Relaxed structures from a DFT study of the gas-phase oxidative addition Pt(CH3)2(CO)2 + NH3 → PtH(CH3)2(NH2)(CO)2

They can include metastable forms and fragments. Learned potentials proposed many of the starting structures.

A free molecule (4 C, 9 H, 1 N, 2 O and 1 Pt atoms, singlet), relaxed in ωB97X-D3(BJ):
17
pbc="F F F"
Pt -0.563 0.084 0.117
C 0.677 -1.311 1.036
H 1.54 -0.813 1.497
H 0.149 -1.872 1.82
H 1.033 -2.017 0.271
C 1.02 1.41 0.355
H 1.871 1.018 -0.22
H 0.786 2.417 -0.019
H 1.303 1.493 1.412
C -1.921 -1.401 -0.076
O -2.592 -2.298 -0.208
C -1.63 1.569 -0.683
O -2.177 2.462 -1.108
H -1.021 0.497 1.591
N 0.173 -0.589 -1.753
H 1.15 -0.825 -1.607
H 0.201 0.174 -2.425

A free molecule (4 C, 9 H, 1 N, 2 O and 1 Pt atoms, singlet), relaxed in ωB97X-D3(BJ):
17
pbc="F F F"
Pt -0.25 0.104 0.262
C -0.105 -1.994 -0.008
H -0.383 -2.282 -1.034
H -0.748 -2.562 0.682
H 0.932 -2.315 0.161
C 1.576 0.227 -0.725
H 1.592 -0.446 -1.594
H 2.401 -0.058 -0.06
H 1.731 1.261 -1.067
C -1.852 -0.086 1.424
O -2.708 -0.225 2.15
C -1.17 0.495 -1.538
O -1.577 0.797 -2.544
H 0.631 -0.101 1.528
N -0.191 2.21 0.453
H 0.78 2.463 0.607
H -0.66 2.511 1.303
